{"compound": "amorphous In-Ga-Zn oxide (In:Ga:Zn = 1:3:2)", "system": "O atom (neighbours Ga at 1.84 Å (which has 4 O), Zn at 1.90 Å (3 O), Zn at 2.13 Å (4 O), In at 2.37 Å (6 O); 3.01 Å from the defect) at an O vacancy (charge +2; the missing O was bonded to 1 In, 1 Ga and 1 Zn; nearest metals Zn at 2.4 Å, In at 2.9 Å, Ga at 3.2 Å, Ga at 3.3 Å and Ga at 3.4 Å), 1 eV broadening, energy scale calibrated to ZnO's measured peak", "method": "LAK with a full core hole on r²SCAN geometries", "remark": "not checked against measurements; a learned potential made the glass", "oxygen K-edge photoabsorption cross section at peak 1 of 2 [Mb]": 1.18, "O K-edge absorption cross section at the 2nd of 2 peaks [Mb]": 0.39}